Calculated properties

## I-42d CuGaS2(110) on Fd-3m La2Hf2O7(110)
r2SCAN+rVV10 results
ideal work of separation (W_sep): 0.78 J/m²
shortest film–substrate distance: 1.86 Å
interface dipole: 1.55 eV

## HfSiS (001) (P4/nmm)/Gd2Ti2O7 (100) (Fd-3m) interface
r2SCAN+rVV10 with HSE06 band edges results
remark: this method failed a lab check: a barrier's change between two metals on one substrate; 4f levels left out
n-type barrier height: 0.50 eV
p-type barrier height: 3.99 eV

## Ge (111) (Fd-3m)/V2O5 (001) (P2_1/m) stack
r2SCAN+rVV10 results
ideal work of separation (W_sep): 1.21 J/m²
shortest film–substrate distance: 1.85 Å
interface dipole: -2.52 eV

## Ni3P (110) (I-4)/BeS (110) (F-43m) stack
r2SCAN+rVV10 results
shortest film–substrate distance: 2.23 Å
interface dipole: 0.03 eV

## InAlSb (62.5% In)/InAlSb (43.75% In) heterojunction on In0.625Al0.375Sb(001)
HSE06 with spin–orbit coupling results
conduction band discontinuity ΔEc (positive if higher in In0.4375Al0.5625Sb): 0.197 eV
valence band discontinuity ΔEv (positive if higher in In0.625Al0.375Sb): 0.049 eV
computed band gap Eg of In0.625Al0.375Sb: 0.759 eV
computed band gap Eg of In0.4375Al0.5625Sb: 1.005 eV

## Rh2Ge on AlGaN2(000-1)
r2SCAN with HSE06 band edges results
remark: this method failed its lab check
n-type barrier height: 2.54 eV
p-type barrier height: 1.64 eV

## Nb2O5 (111)/Ir (111) interface
r2SCAN+rVV10 with HSE06 band edges results
n-type barrier height: 0.87 eV

## Mg0.125Cd0.1875Zn0.6875O/Mg0.25Cd0.0625Zn0.6875O heterojunction on Cd0.1875Zn0.8125O(0001)
HSE06 with spin–orbit coupling results
remark: this method failed a lab check: barrier for holes
valence band discontinuity ΔEv (positive if higher in Mg0.125Cd0.1875Zn0.6875O): 0.174 eV

## Cr3Ge/GaN (000-1) metal-semiconductor junction
r2SCAN meta-GGA results
energy per unit interface area: 2.94 J/m²

## Pd5B2/GaN (0001) metal-semiconductor junction
r2SCAN with HSE06 band edges results
remark: this method failed its lab check
n-type barrier height: 1.22 eV
p-type barrier height: 1.93 eV

## 4H-SiC/Mg0.6Al0.4O1.2 interface
r2SCAN meta-GGA results
remark: a learned potential made the glass
gate insulator density ρ_ins: 2.823 g/cc
electronic contribution to the insulator's dielectric constant: 2.707

## GaN/Sr0.6Be0.4O interface
r2SCAN with hybrid band edges results
remark: a learned potential made the glass; this method failed a lab check: barrier for electrons
electron tunneling barrier: 1.391 eV

## Sb-for-Si substitution at the C49-TiSi2(131)//Si(111) interface, 0.65×10¹⁴ atoms/cm²
r2SCAN meta-GGA results
remark: the reference site may not be converged; an idealized interface; this method failed its lab check
segregation energy from bulk Si: -1.04 eV
E_seg (bulk C49-TiSi2 → interface): -1.72 eV

## SiO2(amorphous)/HfO2(largely crystalline) with a layer of AlO_x
r2SCAN with HSE06's opening results
remark: a learned potential made the glass
computed electronic band gap of the slab model: 4.997 eV

## TeO2 (100)/Pt (111) interface
r2SCAN+rVV10 results
remark: this method failed a lab check: a work of adhesion's change between two substrates
separation work: 0.89 J/m²
work of adhesion Wad (at most 2γ_metal): 0.89 J/m²
Young's contact angle: 125 °

## CuAlTe2 (110) (I-42d) on CuGaTe2 (110) (I-42d)
HSE06 hybrid DFT results
remark: this method missed its lab check
conduction band discontinuity ΔEc (positive if higher in CuAlTe2): 0.66 eV